Calculated properties

When O4SnV(110) surface (No. 109) (film 4.6 angstroms in thickness) is calculated with DFT-LDA (remark: doubtful: it includes the strain energy of another functional's geometry), the surface formation energy is 0.93 J m-2. When Mo3Nb5 (No. 123) is calculated with r2SCAN meta-GGA, the density of states within about 0.4 eV of the Fermi energy is 0.864 states/eV per atom.